Calculated properties

At the r2SCAN level, La₂CuPtO₆ (space group C2/m) shows a single-crystal elastic constant C44 of 44.4 GPa, a single-crystal elastic constant C55 of 48.5 GPa, a single-crystal elastic constant C66 of 22.0 GPa, a single-crystal elastic constant C15 of -32.1 GPa, a single-crystal elastic constant C25 of -19.3 GPa and a single-crystal elastic constant C35 of -24.8 GPa.

At the r2SCAN level, NbWMo (space group P3m1) shows a V_zz at the Mo nucleus of 0.00 ×10²¹ V/m².

At the r2SCAN level, SrIr₃Si₇ (space group R3̄c) shows a heat of formation of -0.60 eV atom⁻¹.

According to r2SCAN, Y₆PdZn₅ (space group Immm) has an Y 4d PDOS at E_F (states/eV/Y atom) of 0.97, a Pd 4d PDOS at E_F (states/eV/Pd atom) of 0.13 and a Zn 3d PDOS at E_F (states/eV/Zn atom) of 0.015.

According to r2SCAN, K₂TiO₂Se (space group C2/c) has a mean Bader basin volume V_Bader of K of 20.6 Å^3, a mean Bader basin volume V_Bader of Ti of 8.3 Å^3, a mean Bader basin volume V_Bader of O of 17.1 Å^3 and a mean Bader basin volume V_Bader of Se of 39.8 Å^3.

At the r2SCAN level, Hf₂TiTaN (space group P4/mmm) shows a ρλ product along the least favorable axis of 12.7 ×10⁻¹⁶ Ω m².

At the r2SCAN level, ScHfCo₁₀ (space group Pmmm) shows a mean Bader basin volume V_Bader of Sc of 10.8 Å^3, a mean Bader basin volume V_Bader of Hf of 13.9 Å^3 and a mean Bader basin volume V_Bader of Co of 13.0 Å^3.

At the r2SCAN level, TiFe₄Al (space group F4̄3m) shows a logarithmic derivative of the magnetic moment with respect to volume of 1.25 and an inverse volume compressibility of 153 GPa.

According to r2SCAN+U, MnGeF₄ (space group Pmn2₁) has a mean Bader basin volume V_Bader of Mn of 11.9 Å^3, a mean Bader basin volume V_Bader of Ge of 17.8 Å^3 and a mean Bader basin volume V_Bader of F of 14.8 Å^3.

At the r2SCAN level, NaLi₆BiO₆ (space group R3̄m) shows an electron density-of-states effective mass of 0.52 m_0, an effective density of states in the conduction band at 300 K of 9.3e+18 per cm³, a gap to the next-higher conduction band of 3.53 eV, a hole effective mass of 1.6 m_0, a valence-band density-of-states effective mass of 5.8 m_0 and an effective density of states at the valence band edge at 300 K of 3.5e+20 per cm³.

According to r2SCAN, YNi₂Ga₅ (space group Immm) has a volume of 16.0 Å3/atom.

According to r2SCAN+U+rVV10, AgCuCl4 (space group C2/c) has a computed band gap of 0.51 eV.

At the r2SCAN level, TiFeIrIn (space group F4̄3m) shows a distance between the nearest iron and indium atoms of 2.71 angstrom, a distance between the nearest iridium and indium atoms of 2.71 angstrom and a distance between the nearest titanium and iron atoms of 2.71 angstrom.

At the r2SCAN level, BaUSi2O8 (space group Cmcm) shows a V_zz at the Ba nucleus of 7.76 ×10²¹ V/m², an asymmetry parameter of the electric field gradient at Ba of 0.23, an unsigned quadrupole coupling constant (QCC) of Ba of 44.3 MHz, a highest nuclear quadrupole resonance frequency of barium of 22.3 MHz, a V_zz at the U nucleus of 85.3 ×10²¹ V/m² and an asymmetry parameter of the electric field gradient at U of 0.29.

According to r2SCAN, Zr2Pt2SnGe (space group Pm) has a Pugh's ratio B/G of 2.21, a v_l of 4.85 km s⁻¹, a v_t of 2.58 km s⁻¹, an average sound speed v_avg of 2.88 km s⁻¹, a θ_D of 313 K and a glass limit of κ_lat of 0.74 W/(m·K).

According to r2SCAN, MgPt₇Ge₂ (space group I4/mmm) has a mean net atomic charge of Mg from Bader analysis of 1.67 e, a mean net atomic charge of Pt from Bader analysis of -0.48 e and a mean net atomic charge of Ge from Bader analysis of 0.85 e.

According to r2SCAN+rVV10, InZrTe₂ (space group R3m) has a real part of the dielectric function at 633 nm of 4.2 and an ε_2 at 633 nm of 8.2.

According to r2SCAN+rVV10, Rb₂PmYSe₄ (space group P2/m) has a distance between the nearest yttrium and selenium atoms of 2.89 angstrom, a distance between the nearest promethium and selenium atoms of 2.94 angstrom and a distance between the nearest rubidium and selenium atoms of 3.39 angstrom.

At the r2SCAN level, KLa2OsO6 (space group P21/c) shows an effective electron mass in the c direction of 2.7 m_0 and an electron effective mass along the b axis of 4.3 m_0.

At the r2SCAN+rVV10 level, TlZnBr₃ (space group P1) shows a ΔE_hull of 15 meV/atom, an E_coh of 2.68 eV atom⁻¹, a mass per unit volume of 5.47 g/cc and a heat of formation with spin-orbit effects included of -0.948 eV atom⁻¹.

At the r2SCAN level, La₂Ni₄Ga₃ (space group Cmce) shows a ρλ product along the least favorable axis of 23.4 ×10⁻¹⁶ Ω m².

At the r2SCAN+rVV10 shifted to the HSE06 gap level, Cs2TlCd2Br7 (space group I4/mmm) shows an E_onset (direct absorption, α = 1/μm) of 3.27 eV, a computed absorption threshold measured from the band-gap energy of 0.56 eV, an E_onset (direct absorption, α = 10/μm) of 4.95 eV, an optical absorption coefficient for vertical transitions at a wavelength of 589 nm of 0.00 per μm and a theoretical maximum power conversion efficiency of a 0.5 μm thick solar cell from direct absorption of 1.9 %.

At the r2SCAN+rVV10 level, C₁₉H₁₂ClN₅O₂S (space group P1̄) shows a mean net atomic charge of C from Bader analysis of 0.34 e, a mean net atomic charge of H from Bader analysis of 0.09 e, a mean net atomic charge of O from Bader analysis of -1.12 e, a mean net atomic charge of N from Bader analysis of -1.10 e, a mean net atomic charge of S from Bader analysis of 0.33 e and a mean net atomic charge of Cl from Bader analysis of -0.24 e.

At the r2SCAN level, BiAuOSe (space group P2₁) shows a heat of formation of -0.61 eV atom⁻¹.